{"formula": "SSeZr", "sg": "Cm, monoclinic", "xc": "HSE06+D3(BJ)", "energy of mixing from ZrS2 and ZrSe2 in the P63mc structure [meV/atom]": 5.077}
{"formula": "Zr4Se3S5", "sg": "Cm", "xc": "DFT-LDA", "remark": "doubtful: it includes the strain energy of another functional's geometry", "energy of mixing from ZrS2 and ZrSe2 in the P63mc structure [meV/atom]": 2.401}